Compound, Space group, Theory, Remark, Formation energy per atom [eV per atom]
ZrRu2Zn, "P4/mmm, No. 123", SevenNet-0 (machine-learned potential), -, -0.28
HfW4VN6, "P3m1, No. 156", PBEsol, not the ground state; doubtful, -0.47